Calculated properties

Fe4Pd5 (I4/mmm) by r²SCAN → theoretical VBM–CBM gap 0.0 eV
MgBe2Te3 (Cc), temperature: 300 by r²SCAN+rVV10 → phonon thermal conductivity along the c axis at 300 K from r2SCAN Boltzmann transport calculations 15.44 W m-1 K-1, increase in lattice thermal conductivity on isotopic purification at 300 K (dispersion-corrected r2SCAN) 13.7 %
Ge3TeSe2 (P3m1) by r²SCAN+rVV10 → shear modulus of elasticity 27 GPa, modulus of elasticity 67 GPa
GeSiO4 (I-4) by r²SCAN → lattice thermal conductivity along the most conductive direction at 300 K (r2SCAN) 13.17 W m-1 K-1
LaOBr (P4/nmm) by r²SCAN → magnetization M 0.0 μB/atom
CsAs2Te4 (P-1), (010) slab by r²SCAN+rVV10 → IP 4.1 eV
CsYCdSe3 (Cmcm), temperature: 300 by HSE06 → highest principal lattice thermal conductivity at 300 K from the Peierls–Boltzmann equation with the HSE06 hybrid functional 1.44 W m-1 K-1, isotopically pure mean κ_L at 300 K (HSE06, BTE) 0.89 W m-1 K-1, fraction of the scattering of heat-carrying phonons arising from four-phonon (4ph) processes in an HSE06 Boltzmann transport calculation at 300 K 20.9 %, Λ_50 at 300 K (phonon BTE, HSE06) 4.7 nm, lattice thermal conductivity along the a axis at 300 K from the Boltzmann transport equation with HSE06 1.44 W m-1 K-1, lattice thermal conductivity along the b axis at 300 K from the Boltzmann transport equation with HSE06 0.32 W m-1 K-1
CaNi3 (R-3m) by r²SCAN → bulk modulus B_0 116 GPa
MgSnSb2 (I-42d) by HSE06 with spin-orbit coupling where it matters, over all directions → conduction-band effective mass 0.09 m_0
SrNi6Ge4 (P-6m2) by r²SCAN → magnetization M 0.0 μB/atom
NpRu6Al5 (C2/m) by r²SCAN → magnetization M 0.1 μB/atom
ZrCu2Al5 (I4/mmm) by r²SCAN with the coupling to phonons → γ (r2SCAN, with SOC correction if any) 5.69 mJ/(mol K²)
MgTi3 (P63/mmc) by r²SCAN → formation energy from the elements 0.2 eV/atom
BaZr(BO3)2 (R-3c) by r²SCAN → r2SCAN-calculated ε_inf 3.30
ThCr2Si2-type SmNi2As2, (102) slab, non-spin-polarized by r²SCAN → γ_surf 0.9 J m⁻²
In4GeBi2Te (I-42m) by r²SCAN → formation energy from the elements -0.2 eV/atom